First-principles data

Formula & Symmetry & System & Theory & Remark & Result \\
\hline
hexagonal intermetallic MgYAu$_{2}$ & P6$_{3}$/mmc & - & r2SCAN & - & a-axis lattice constant 4.636 angstrom; lattice constant c 9.042 angstrom \\
tetragonal intermetallic IrCo$_{2}$Ni & P4/mmm & Rh$_{\mathrm{Co}}$ center, 1 in 16 & r2SCAN & - & a-axis lattice constant 3.601 angstrom; lattice constant c 3.685 angstrom; average distance from the dopant site to its 12 nearest neighbors 2.594 angstrom; ΔV$_{atom}$/V$_{atom}$ 0.801 % \\
cubic intermetallic La$_{2}$IrPd & Fm$\bar{3}$m & - & r2SCAN & - & a-axis lattice constant 7.237 angstrom \\
tetragonal AgAlTe$_{2}$ (silver aluminum telluride) & I$\bar{4}$2d & Ta$_{\mathrm{Al}}$ center, 1 in 8 & r2SCAN & - & a-axis lattice constant 6.377 angstrom; lattice constant c 12.19 angstrom; average distance from the dopant site to its 4 nearest neighbors 2.713 angstrom; ΔV$_{atom}$/V$_{atom}$ 0.793 % \\
TaW3Se5Te3 & P3m1 & As substituting for Se (site 1 of 5), 1 in 15 & r²SCAN+rVV10 & - & a-axis lattice constant 3.431 angstrom; lattice constant c 26.73 angstrom; average distance from the dopant site to its 3 nearest neighbors 2.523 angstrom; ΔV$_{atom}$/V$_{atom}$ -0.441 % \\
orthorhombic BaScAuTe$_{3}$ (barium scandium gold telluride) & Cmcm & Se$_{\mathrm{Te}}$ center (3-fold site), 1 in 18 & r2SCAN & - & a-axis lattice constant 4.383 angstrom; cell length b 14.86 angstrom; lattice constant c 11.24 angstrom; average distance from the dopant site to its 3 nearest neighbors 2.713 angstrom; ΔV$_{atom}$/V$_{atom}$ -0.814 % \\
MgSiO$_{3}$ perovskite & - & Se$_{\mathrm{O}}$ center (4-fold site), 1 in 24 & HSE06 & - & a-axis lattice constant 4.923 angstrom; cell length b 7.242 angstrom; lattice constant c 4.822 angstrom; average distance from the dopant site to its 4 nearest neighbors 2.277 angstrom; ΔV$_{atom}$/V$_{atom}$ 6.342 % \\
monoclinic Sn$_{3}$Ge$_{4}$Se$_{2}$Te$_{5}$ & Cm & Ga$_{\mathrm{Sn}}$ center (site 2 of 3), 1 in 9 & PBEsol & - & a-axis lattice constant 7.230 angstrom; cell length b 4.188 angstrom; lattice constant c 24.64 angstrom; average distance from the dopant site to its 6 nearest neighbors 3.030 angstrom; ΔV$_{atom}$/V$_{atom}$ -0.968 % \\
TiAl3 & I4/mmm & La substituting for Ti (site 2 of 2), 25% La & r2SCAN & - & a-axis lattice constant 3.922 angstrom; lattice constant c 36.48 angstrom; average distance from the dopant site to its 12 nearest neighbors 3.390 angstrom; ΔV$_{atom}$/V$_{atom}$ 12.48 % \\
monoclinic K$_{2}$OsO$_{2}$F$_{4}$ & C2/m & - & HSE06 & doubtful: two programs disagree under PBEsol & a-axis lattice constant 9.857 angstrom; cell length b 6.016 angstrom; lattice constant c 4.729 angstrom; average nearest-neighbor distance ⟨d$_{NN}$⟩ 2.092 angstrom; K–neighbour distance averaged over the 12 closest atoms 2.968 angstrom \\
Sr2HfCoO6 & I4/mmm & N substituting for O, 1 in 18 & PBEsol & - & a-axis lattice constant 5.523 angstrom; lattice constant c 7.813 angstrom; average distance from the dopant site to its 2 nearest neighbors 1.947 angstrom; ΔV$_{atom}$/V$_{atom}$ 0.687 % \\
PdSe6I2 & - & sheet & r²SCAN+D3(BJ) & - & a-axis lattice constant 4.495 angstrom; cell length b 8.615 angstrom; thickness excluding van der Waals radii 4.271 angstrom \\
monoclinic intermetallic YCo$_{2}$Zn$_{10}$ & C2/m & - & r2SCAN & - & a-axis lattice constant 4.913 angstrom; cell length b 12.55 angstrom; lattice constant c 6.594 angstrom \\
TiO$_{2}$-II & Pbcn & Y$_{\mathrm{Ti}}$ center, 1 in 8 & r2SCAN & - & a-axis lattice constant 4.636 angstrom; cell length b 5.570 angstrom; lattice constant c 4.998 angstrom; average distance from the dopant site to its 6 nearest neighbors 2.223 angstrom; ΔV$_{atom}$/V$_{atom}$ 5.191 % \\
D03 Fe$_{3}$Ga & Fm$\bar{3}$m & In$_{\mathrm{Fe}}$ center (next to 4 Fe and 4 Ga), 1 in 24 & r2SCAN & - & a-axis lattice constant 5.845 angstrom; average distance from the dopant site to its 8 nearest neighbors 2.661 angstrom; ΔV$_{atom}$/V$_{atom}$ 2.619 % \\
triclinic Mg$_{2}$Pb$_{2}$Se$_{3}$Te & P1 & - & r2SCAN & - & a-axis lattice constant 4.169 angstrom; cell length b 7.242 angstrom; lattice constant c 7.589 angstrom \\
orthorhombic LaAlO$_{3}$ (lanthanum aluminum oxide) & Imma & - & r2SCAN & - & a-axis lattice constant 5.360 angstrom; cell length b 7.572 angstrom; lattice constant c 5.374 angstrom \\
K4CuP2 & R-3m & - & PBEsol & - & a-axis lattice constant 5.483 angstrom; lattice constant c 26.07 angstrom; density 2.069 g/cm³; average nearest-neighbor distance ⟨d$_{NN}$⟩ 2.804 angstrom; Cu–neighbour distance averaged over the 2 closest atoms 2.156 angstrom \\
cubic Cr$_{2}$CoGe (chromium cobalt germanide) & F$\bar{4}$3m & Sn$_{\mathrm{Ge}}$ center, 1 in 8 & PBEsol & doubtful & a-axis lattice constant 5.733 angstrom; average distance from the dopant site to its 8 nearest neighbors 2.553 angstrom; ΔV$_{atom}$/V$_{atom}$ 2.047 % \\
orthorhombic CaN$_{6}$ (calcium nitride) & Fddd & Se$_{\mathrm{N}}$ center (2-fold site), 1 in 36 & HSE06 & - & a-axis lattice constant 5.971 angstrom; cell length b 11.18 angstrom; lattice constant c 11.50 angstrom; average distance from the dopant site to its 2 nearest neighbors 1.662 angstrom; ΔV$_{atom}$/V$_{atom}$ 1.896 % \\
Y3Pt2AuZn3 & P31m & - & r2SCAN & - & a-axis lattice constant 7.319 angstrom; lattice constant c 3.838 angstrom \\
hexagonal LaZnSi (lanthanum zinc silicide) & P6$_{3}$/mmc & Ge$_{\mathrm{Si}}$ center, 1 in 12 & r2SCAN & - & a-axis lattice constant 4.218 angstrom; lattice constant c 17.64 angstrom; average distance from the dopant site to its 3 nearest neighbors 2.478 angstrom; ΔV$_{atom}$/V$_{atom}$ 0.206 % \\
VS2H & R3m & - & r²SCAN+D3(BJ) & - & a-axis lattice constant 3.123 angstrom; lattice constant c 18.51 angstrom; density 3.698 g/cm³; average nearest-neighbor distance ⟨d$_{NN}$⟩ 2.093 angstrom; S–neighbour distance averaged over the 6 closest atoms 2.385 angstrom \\
hexagonal YInO$_{3}$ & P6$_{3}$cm & Ba$_{\mathrm{Y}}$ center (site 2 of 2), 1 in 6 & r2SCAN & - & a-axis lattice constant 6.385 angstrom; lattice constant c 12.37 angstrom; average distance from the dopant site to its 7 nearest neighbors 2.668 angstrom; ΔV$_{atom}$/V$_{atom}$ 3.618 % \\